DFT results

Crystal & Symmetry & System & Functional & Remark & Result & experiment \\
\hline
Ca2PdZn2(001) & #71 & - & r2SCAN+rVV10 & - & E_surf 0.76 J m-2 & - \\
Hf2ZrN & #15 & - & r²SCAN & - & average volume per atom 17.6 Å³ per atom & - \\
zinc-blende Ge0.5Si0.5 & - & interstitial nitrogen atom (N_i) & r²SCAN & - & binding energy for single-N insertion -1.63 eV; change in cell volume induced by one extra nitrogen atom 7.1 Å³; net cell magnetic moment change ΔM for one added N atom 1 μB & - \\
Hf3AlN(130) & #63 & - & RPBE & - & DFT-RPBE CO adsorption energy -2.367 eV & - \\
Y2O2Te(100) & #139 & atoms: as cut & r2SCAN+rVV10 & - & ionisation potential from a semi-local functional 4.48 eV; electron affinity χ from a semilocal functional 3.05 eV & - \\
ordered Hg0.25Zn0.75Se(331) & #215 & - & r²SCAN & - & E_surf 0.47 J m-2 & - \\
CuGa2O4 & #141 & - & r2SCAN+rVV10 & - & calculated density 6.26 g/cm³; cohesive energy E_c 4.78 eV/atom & CuGa2O4 (spinel, Fd-3m): density 6.17 g/cm³ (X-ray density) \\
β-GeS2 & #14 & indium dopant on a germanium site (In_Ge) & the study of a defect (r2SCAN+rVV10, along one configuration coordinate) & - & full width at half-maximum (FWHM) of the defect-related PL band at 300 K 0.38 eV; total Huang-Rhys (HR) factor of the defect centre 12.5 & - \\
Sc3MgIn4 & #139 & - & r²SCAN & - & calculated energy gap 0.00 eV & - \\
Y4Al2O & I4/mmm & (001) surface & r2SCAN+rVV10 & - & E_surf 0.90 J m-2 & - \\
NaTlBi4(120) & #63 & - & r2SCAN+rVV10 & - & E_surf 0.37 J m-2 & - \\
AgCuCdSiS4 & #7 & - & HSE & - & calculated smallest direct gap 2.54 eV; calculated SOC-corrected band gap 2.52 eV & - \\
BaZn2O3(110) & #36 & - & the study of adsorption in HSE06 (starting from r2SCAN's structures) & - & H adsorption energy (HSE06) 0.293 eV & - \\
BaTe3 & #113 & - & r2SCANh & - & net magnetic moment μ 0.00 Bohr magnetons per atom & - \\
La4GeSe3 & I4/mmm & - & r²SCAN & - & bulk modulus K 68 GPa & - \\
Pb2Ti3O8 & #12 & interstitial cobalt atom (Co_i) & the study of a defect in HSE06 (in r2SCAN+rVV10's lattice) & - & deepest defect energy level above the VBM or below the CBM, whichever is closer (DFT-HSE06) 0.75 eV & - \\
Sc7Si2Te2(010) & #44 & - & r²SCAN & on the Sc side of (010), next to Sc & H2 dissociation barrier relative to the adsorbed molecule at the r2SCAN level 0.10 eV; r2SCAN final-state (FS) energy of H2 split into neighbouring adsorbates -1.87 eV; transition-state (TS) energy for H2 splitting at the r2SCAN level -0.14 eV & - \\
Ba2InSe4 & P21/c & - & HSE & - & calculated energy gap 2.01 eV & - \\
TbNi4Cu & Cmmm & - & GGA-PBEsol & 4f moments left out & net magnetic moment μ 0.00 Bohr magnetons per atom & - \\
Pt3Te8(10-10) & #148 & - & BEEF-vdW, on RPBE's structures & relaxed again to a volume 8% larger than its try's & energy of adsorption E_ad of hydrogen at the BEEF-vdW level 0.09 eV; energy of adsorption E_ad of sulfur at the BEEF-vdW level 0.08 eV; BEEF-vdW adsorption energy of H relative to that of S 0.01 eV & - \\
YPd3Ga2(10-12) & #194 & - & r²SCAN & - & E_surf 1.42 J m-2 & - \\
SbSe2 & #12 & - & a fit to the RPA's screening (on r2SCAN's bands) & - & reciprocal screening length 1.19 Å⁻¹ & - \\
Sc3NiSi3 & #12 & - & GGA-PBEsol & - & γ (most stable face and termination) 1.34 J m-2; work function Φ for the most stable facet and termination 3.10 eV & - \\
wurtzite-kesterite Cu2ZnSiS4 & - & - & HSE & - & calculated smallest direct gap 3.06 eV & Cu2ZnSiS4 (wurtz-stannite, Pmn21): smallest direct gap 3.32 eV (300 K) \\